Calculated properties

scalar-relativistic ωB97M-V predicts that an isolated neutral Rb–Lu atom pair (lowest electronic state found, spin-unrestricted) (remark: unlike r2SCAN's) has a net number of unpaired spins (0.5 Å apart) of 0.00, a net number of unpaired spins (1.2 Å apart) of 2, a net number of unpaired spins (1.3 Å apart) of 2, a net number of unpaired spins (1.4 Å apart) of 2 and a net number of unpaired spins (1.5 Å apart) of 2.
scalar-relativistic r²SCAN predicts that an isolated pair of neutral In and W atoms (lowest electronic state found, spin-unrestricted) (remark: spin-contaminated, so the true ground state's may differ) has a net number of unpaired spins (0.4 Å apart) of 3, a net number of unpaired spins (0.6 Å apart) of 1 and a net number of unpaired spins (2.2 Å apart) of 5.
scalar-relativistic r²SCAN predicts that an isolated neutral Zn–Ag atom pair (lowest electronic state found, spin-unrestricted) has a net number of unpaired spins (2.2 Å apart) of 1 and a net number of unpaired spins (2.4 Å apart) of 1.
scalar-relativistic Hartree-Fock gives an isolated pair of neutral Al and Rb atoms (lowest electronic state found, spin-unrestricted) (remark: unlike r2SCAN's) a net number of unpaired spins (0.4 Å apart) of 4, a net number of unpaired spins (0.5 Å apart) of 4, a net number of unpaired spins (0.7 Å apart) of 2 and a net number of unpaired spins (0.8 Å apart) of 2.
scalar-relativistic r²SCAN predicts that an isolated neutral Ge–Sn atom pair (lowest electronic state found, spin-unrestricted) has a net number of unpaired spins (1.5 Å apart) of 0.00, a net number of unpaired spins (1.6 Å apart) of 0.00, a net number of unpaired spins (1.8 Å apart) of 0.00, a net number of unpaired spins (2 Å apart) of 2 and a net number of unpaired spins (2.2 Å apart) of 2.
scalar-relativistic r²SCAN predicts that an isolated neutral Al–In atom pair (lowest electronic state found, spin-unrestricted) has a net number of unpaired spins (0.2 Å apart) of 2, a net number of unpaired spins (0.25 Å apart) of 2, a net number of unpaired spins (0.3 Å apart) of 2, a net number of unpaired spins (0.35 Å apart) of 0.00, a net number of unpaired spins (0.4 Å apart) of 0.00 and a net number of unpaired spins (0.45 Å apart) of 0.00.
scalar-relativistic r²SCAN predicts that an isolated neutral F–Cr atom pair (lowest electronic state found, spin-unrestricted) has a net number of unpaired spins (1.5 Å apart) of 5.
scalar-relativistic r²SCAN predicts that an isolated pair of neutral Al and Se atoms (lowest electronic state found, spin-unrestricted) has a net number of unpaired spins (2 Å apart) of 1.
scalar-relativistic r²SCAN gives an isolated pair of neutral Cr and Sr atoms (lowest electronic state found, spin-unrestricted) (remark: spin-contaminated, so the true ground state's may differ) a net number of unpaired spins (1.2 Å apart) of 0.00, a net number of unpaired spins (1.3 Å apart) of 0.00, a net number of unpaired spins (1.4 Å apart) of 0.00, a net number of unpaired spins (1.5 Å apart) of 0.00, a net number of unpaired spins (1.6 Å apart) of 0.00 and a net number of unpaired spins (2 Å apart) of 4.
scalar-relativistic r²SCAN gives an isolated neutral Ru–La atom pair (lowest electronic state found, spin-unrestricted) (remark: spin-contaminated, so the true ground state's may differ) a net number of unpaired spins (0.7 Å apart) of 1.
scalar-relativistic r²SCAN gives an isolated pair of neutral Al and Ar atoms (lowest electronic state found, spin-unrestricted) a net number of unpaired spins (0.125 Å apart) of 1, a net number of unpaired spins (0.15 Å apart) of 1, a net number of unpaired spins (0.2 Å apart) of 1, a net number of unpaired spins (0.25 Å apart) of 1, a net number of unpaired spins (0.3 Å apart) of 1 and a net number of unpaired spins (0.35 Å apart) of 1.
scalar-relativistic Hartree-Fock predicts that an isolated pair of neutral O and Ir atoms (lowest electronic state found, spin-unrestricted) (remark: unlike r2SCAN's) has a net number of unpaired spins (1.4 Å apart) of 3 and a net number of unpaired spins (1.5 Å apart) of 3.
scalar-relativistic ωB97M-V gives an isolated neutral H–Ta atom pair (lowest electronic state found, spin-unrestricted) (remark: unlike r2SCAN's) a net number of unpaired spins (0.15 Å apart) of 4, a net number of unpaired spins (0.2 Å apart) of 4, a net number of unpaired spins (0.25 Å apart) of 4, a net number of unpaired spins (0.3 Å apart) of 4, a net number of unpaired spins (0.35 Å apart) of 4 and a net number of unpaired spins (0.4 Å apart) of 4.
scalar-relativistic LDA gives an isolated neutral C–Kr atom pair (lowest electronic state found, spin-unrestricted) (remark: unlike r2SCAN's) a net number of unpaired spins (0.3 Å apart) of 0.00, a net number of unpaired spins (0.45 Å apart) of 0.00 and a net number of unpaired spins (0.5 Å apart) of 0.00.
scalar-relativistic r²SCAN predicts that an isolated neutral Si–Nb atom pair (lowest electronic state found, spin-unrestricted) has a net number of unpaired spins (0.2 Å apart) of 1, a net number of unpaired spins (0.25 Å apart) of 1, a net number of unpaired spins (0.3 Å apart) of 1, a net number of unpaired spins (0.35 Å apart) of 1, a net number of unpaired spins (0.4 Å apart) of 1 and a net number of unpaired spins (0.45 Å apart) of 1.
scalar-relativistic r²SCAN predicts that an isolated pair of neutral F and Zn atoms (lowest electronic state found, spin-unrestricted) has a net number of unpaired spins (0.15 Å apart) of 1, a net number of unpaired spins (0.2 Å apart) of 1, a net number of unpaired spins (0.25 Å apart) of 1, a net number of unpaired spins (0.3 Å apart) of 1, a net number of unpaired spins (0.35 Å apart) of 1 and a net number of unpaired spins (0.4 Å apart) of 1.
scalar-relativistic r²SCAN gives an isolated neutral Be–Sr atom pair (lowest electronic state found, spin-unrestricted) a net number of unpaired spins (2 Å apart) of 2, a net number of unpaired spins (2.2 Å apart) of 2, a net number of unpaired spins (2.4 Å apart) of 2 and a net number of unpaired spins (2.6 Å apart) of 2.
scalar-relativistic r²SCAN predicts that an isolated neutral Li–Na atom pair (lowest electronic state found, spin-unrestricted) has a net number of unpaired spins (0.25 Å apart) of 2, a net number of unpaired spins (0.3 Å apart) of 2, a net number of unpaired spins (0.35 Å apart) of 2, a net number of unpaired spins (0.4 Å apart) of 2, a net number of unpaired spins (0.45 Å apart) of 0.00 and a net number of unpaired spins (0.5 Å apart) of 0.00.
scalar-relativistic r²SCAN predicts that an isolated neutral Cl–Y atom pair (lowest electronic state found, spin-unrestricted) has a net number of unpaired spins (0.2 Å apart) of 0.00, a net number of unpaired spins (0.25 Å apart) of 0.00, a net number of unpaired spins (0.3 Å apart) of 0.00, a net number of unpaired spins (0.35 Å apart) of 0.00, a net number of unpaired spins (0.4 Å apart) of 2 and a net number of unpaired spins (0.45 Å apart) of 0.00.
scalar-relativistic r²SCAN gives an isolated neutral Zr–Hg atom pair (lowest electronic state found, spin-unrestricted) a net number of unpaired spins (2.6 Å apart) of 4 and a net number of unpaired spins (2.8 Å apart) of 4.
scalar-relativistic ωB97M-V predicts that an isolated pair of neutral He and B atoms (lowest electronic state found, spin-unrestricted) (remark: unlike r2SCAN's) has a net number of unpaired spins (0.3 Å apart) of 1, a net number of unpaired spins (0.35 Å apart) of 1, a net number of unpaired spins (0.4 Å apart) of 1, a net number of unpaired spins (0.45 Å apart) of 1, a net number of unpaired spins (0.7 Å apart) of 1 and a net number of unpaired spins (0.8 Å apart) of 1.
scalar-relativistic r²SCAN predicts that an isolated neutral Ga–Zr atom pair (lowest electronic state found, spin-unrestricted) has a net number of unpaired spins (0.7 Å apart) of 3, a net number of unpaired spins (0.8 Å apart) of 3, a net number of unpaired spins (0.9 Å apart) of 3, a net number of unpaired spins (1 Å apart) of 3, a net number of unpaired spins (1.1 Å apart) of 1 and a net number of unpaired spins (1.2 Å apart) of 1.
scalar-relativistic MP2 predicts that an isolated neutral Mg–Kr atom pair (lowest electronic state found, spin-unrestricted) (remark: unlike r2SCAN's) has a net number of unpaired spins (0.7 Å apart) of 0.00.
scalar-relativistic LDA predicts that an isolated pair of neutral As and Ba atoms (lowest electronic state found, spin-unrestricted) (remark: unlike r2SCAN's) has a net number of unpaired spins (0.7 Å apart) of 1.